Compound	Symmetry	Case	Method	Remark	Result	observed
RbCs2Cu3P2	R-3m	-	PET-OMat-S+D3(BJ) (machine-learned potential)	-	volume per atom 27.0 A^3/atom	-
VWBC	Pmn21	1 + 1 superlattice	DFT (LDA)	-	density of states within about 0.4 eV of the Fermi energy 0.349 states/eV per atom	-
KRbBr2F2	Cmme	superlattice period 2 + 2	DFT-PBEsol	-	volume per atom 24.8 A^3/atom	-
Hf4MnFeIr2	P4/mmm	superlattice period 1 + 1	SevenNet-0 (machine-learned potential)	-	bulk modulus K 168 GPa	-
Ti4ZnRh	P4/nmm	superlattice period 2 + 2	PET-MAD-S 1.6 (machine-learned potential)	-	formation energy per atom -0.44 eV atom⁻¹	-
GaTeSiAs	-	atomically thin sheet, 180°-twisted bilayer, Te-on-Si stacking	HSE06+D3	-	calculated bandgap energy 1.41 eV	-
holmium digallide (HoGa2)	Fd-3m	-	BEEF-vdW	doubtful: the cell isn't fully relaxed	density of states within about 0.4 eV of the Fermi energy 3.403 states/eV per atom; spin polarization ratio near the Fermi energy -85.64 %; maximum atom-resolved spin moment 3.408 μB	HoGa2 (P6/mmm): ordered moment 9.5 μB (for Ho, 4.2 K)
Fe4Ni2AlGa	P-4m2	superlattice period 1 + 1	WC	-	density of states within about 0.4 eV of the Fermi energy 0.684 states/eV per atom; spin polarization ratio near the Fermi energy -23.73 %; maximum atom-resolved spin moment 2.597 μB	-
HfNbCS	P-6m2	-	DFT-PBEsol	-	density of states within about 0.4 eV of the Fermi energy 0.337 states/eV per atom	-
CrFeIr6	P4/mmm	superlattice period 1 + 1	r2SCAN+SOC	-	magnetic moment per atom 0.57 Bohr magnetons per atom	-
Hf2ZrScNb4	Cmm2	superlattice period 1 + 1	optB86b-vdW	-	density of states within about 0.4 eV of the Fermi energy 1.499 states/eV per atom	-
RuCoCuAl	P4mm	-	vdW-DF-cx	-	density of states within about 0.4 eV of the Fermi energy 1.187 states/eV per atom; spin polarization ratio near the Fermi energy -24.29 %; maximum atom-resolved spin moment 0.865 μB	-
HfZrTiAlN	Pmma	superlattice period 2 + 2	HISS	-	density of states within about 0.4 eV of the Fermi energy 0.371 states/eV per atom	-
Au2AgIn	Pmmn	-	DFT (r2SCAN)	-	density of states within about 0.4 eV of the Fermi energy 0.295 states/eV per atom	-
Ca2AgN	Cmcm	-	HSE03	-	calculated bandgap energy 0.00 eV	-
LuVCo4	F-43m	-	MACE-MPA-0 (machine-learned potential)	-	bulk modulus K 106 GPa	-